DFT results

Within rev-vdW-DF2, As₂Ga₂S₃Te₃ (R3m, #160) (-1% equibiaxial strain in (0001)) is found to have an energy relative to the unstrained cell of 1.724 meV/atom and a mean in-plane stress, positive in tension of -1.176 GPa.

Within GFN1-xTB (tight binding), ordered Ge<sub>0.75</sub>Si<sub>0.25</sub> (#11) (-1% (001) biaxial strain) is found to have an energy relative to the unstrained cell of 2.063 meV/atom and a mean in-plane stress, positive in tension of -1.404 GPa.

Within PET-OMAD-S (machine-learned potential), Ru<sub>3</sub>Ni<sub>2</sub>Cu (#99) (-1.5% (001) biaxial strain) is found to have an energy relative to the unstrained cell of 5.192 meV/atom and a mean in-plane stress, positive in tension of -4.717 GPa.

Within r2SCAN, ordered Rb<sub>1.5</sub>K<sub>0.5</sub>CaPb (#6) (+1% (100) biaxial strain) is found to have an energy relative to the unstrained cell of 0.410 meV/atom and a mean in-plane stress, positive in tension of 0.141 GPa.

Within MACE-MPA-0 (machine-learned potential), Ca2HfBiO6 (R3) (+3% uniaxial strain along [1-100], other dimensions held) is found to have an energy relative to the unstrained cell of 8.657 meV/atom and a uniaxial stress, positive in tension of 6.260 GPa.

Rb<sub>2</sub>Si<sub>2</sub>Se<sub>5</sub> (#15) (-2.4% (001) biaxial strain) was studied in PET-OMat-S (machine-learned potential), where its energy relative to the unstrained cell equals 2.032 meV/atom and its mean in-plane stress, positive in tension equals -0.386 GPa.

Within r2SCAN, PbSn<sub>2</sub>Se<sub>3</sub> (#71) (+0.75% (001) biaxial strain) is found to have an energy relative to the unstrained cell of 0.969 meV/atom and a mean in-plane stress, positive in tension of 0.708 GPa.

Within SG4, InAl2GaSb3As (Pm) (+2% biaxial strain in the (001) plane, other dimensions held) is found to have an energy relative to the unstrained cell of 8.470 meV/atom and a mean in-plane stress, positive in tension of 2.307 GPa.

MgHg<sub>5</sub>Te<sub>6</sub> (#156) (+1% uniaxial deformation along [11-20]) was studied in PBEsol, where its energy relative to the unstrained cell equals 0.329 meV/atom and its uniaxial stress, positive in tension equals 0.335 GPa.

MnFe<sub>3</sub>Co<sub>3</sub> (#42) (+2.4% uniaxial deformation along [010]) was studied in MACE-MPA-0 (machine-learned potential), where its energy relative to the unstrained cell equals 4.461 meV/atom and its uniaxial stress, positive in tension equals 5.334 GPa.

Within MACE-MPA-0 (machine-learned potential), In2AlAs2Sb (P-3m1) (-1.5% biaxial strain in the (0001) plane, other dimensions held) is found to have an energy relative to the unstrained cell of 4.542 meV/atom and a mean in-plane stress, positive in tension of -2.151 GPa.

Within GFN1-xTB (tight binding), In4AlP4As (R3m) (+1% biaxial strain in the (11-20) plane) is found to have an energy relative to the unstrained cell of 1.694 meV/atom and a mean in-plane stress, positive in tension of 1.066 GPa.

Within PET-OMat-S (machine-learned potential), Co3PtNi2 (I41/amd) (+2.4% biaxial strain in the (001) plane) is found to have an energy relative to the unstrained cell of 8.493 meV/atom and a mean in-plane stress, positive in tension of 4.812 GPa.

Within PET-OMat-S+D3(BJ) (machine-learned potential), SiO2 (P6222) (+0.8% uniaxial strain along [0001]) is found to have an energy relative to the unstrained cell of 0.306 meV/atom and a uniaxial stress, positive in tension of 0.857 GPa.

Within MACE-MPA-0 (machine-learned potential), tetragonal TaRu (-0.5% (100) biaxial strain) is found to have an energy relative to the unstrained cell of 0.747 meV/atom and a mean in-plane stress, positive in tension of -1.462 GPa.

WGe2 (I4/mmm) (+2.4% biaxial strain in the (110) plane) was studied in MACE-MPA-0 (machine-learned potential), where its energy relative to the unstrained cell equals 21.06 meV/atom and its mean in-plane stress, positive in tension equals 8.385 GPa.

ordered NaTaSe<sub>1.5</sub>S<sub>0.5</sub> (#156) (+2% (0001) biaxial strain) was studied in SevenNet-l3i5 (machine-learned potential), where its energy relative to the unstrained cell equals 8.348 meV/atom and its mean in-plane stress, positive in tension equals 3.254 GPa.

ordered In<sub>0.25</sub>Al<sub>0.75</sub>N (#6) (+3% (001) biaxial strain) was studied in r2SCAN, where its energy relative to the unstrained cell equals 23.15 meV/atom and its mean in-plane stress, positive in tension equals 10.40 GPa.

PbCd<sub>2</sub>STe<sub>2</sub> (#44) (+0.5% (001) biaxial strain) was studied in PBEsol, where its energy relative to the unstrained cell equals 0.141 meV/atom and its mean in-plane stress, positive in tension equals 0.140 GPa.

TiCuB (#164) (-1.5% (0001) biaxial strain) was studied in r2SCAN, where its energy relative to the unstrained cell equals 5.492 meV/atom and its mean in-plane stress, positive in tension equals -4.874 GPa.

BaCrS2 (P4/nmm) (+1.5% biaxial strain in the (001) plane) was studied in MACE-MPA-0 (machine-learned potential), where its energy relative to the unstrained cell equals 4.116 meV/atom and its mean in-plane stress, positive in tension equals 1.740 GPa.

Within MEAM (force field), PdCu<sub>8</sub> (#139) (uniaxial [001] strain of +2.4%, laterally clamped) is found to have an energy relative to the unstrained cell of 3.789 meV/atom and a uniaxial stress, positive in tension of 4.164 GPa.

K<sub>2</sub>UO<sub>4</sub> (#139) (+1% (100) biaxial strain) was studied in r2SCAN, where its energy relative to the unstrained cell equals 1.647 meV/atom and its mean in-plane stress, positive in tension equals 1.446 GPa.

Within MACE-MPA-0 (machine-learned potential), Ba2BiTaO6 (C2/m) (+1.5% biaxial strain in the (010) plane) is found to have an energy relative to the unstrained cell of 4.994 meV/atom and a mean in-plane stress, positive in tension of 3.198 GPa.